Computed values

## low-density a-InGaZnO4 model with ρ = 4.75 g·cm⁻³, O atom (neighbours Zn at 1.89 Å (which has 3 O), Ga at 1.92 Å (4 O), Ga at 2.13 Å (5 O), In at 2.22 Å (5 O); 1.81 Å from the defect) at an O vacancy (charge +2; the missing O was bonded to 1 In, 1 Ga and 2 Zn; nearest metals Zn at 2.0 Å, Ga at 2.1 Å, Zn at 2.1 Å, In at 2.9 Å and Zn at 3.1 Å), 1 eV broadening, energy scale calibrated to ZnO's measured peak
r²SCAN with half a core hole results
remark: not checked against measurements; a learned potential made the glass
peak cross-section of the O K-edge absorption (1st of 4 peaks): 1.24 Mb
peak cross-section of the O K-edge absorption (2nd of 4 peaks): 0.97 Mb
peak cross-section of the O K-edge absorption (3rd of 4 peaks): 0.93 Mb
peak cross-section of the O K-edge absorption (4th of 4 peaks): 0.60 Mb